With r2SCAN ΔSCF, we obtain for Ge on Zr's site next to Sr on Zr's site in monoclinic ZrO2 (P21/c) (charge -2, atom: Sr with 7 O at 2.30 to 2.54 Å, part of the defect) (remark: such values missed their lab check, which had only other elements) a Sr 3d core-level shift with respect to Sr_Zr in the -2 charge state of 0.36 eV, a Sr 3d initial-state CLS vs. Sr_Zr (q = -2) of 0.33 eV and a final-state relaxation contribution to the Sr 3d BE shift (reference: Sr on the Zr sublattice at charge -2) of 0.03 eV.